Simulation summary

DFT (r2SCAN) gives CaPtZn2 [Cmcm] a bulk modulus of 58 GPa.
r²SCAN+U gives Ca2CuSb2O8 [C2/m] a bulk modulus of 120 GPa.
r²SCAN+U predicts that LiTiVO4 [Imma] has a bulk modulus of 130 GPa.
DFT (r2SCAN) gives Ca3GdTe4 [R-3m] a bulk modulus of 45 GPa.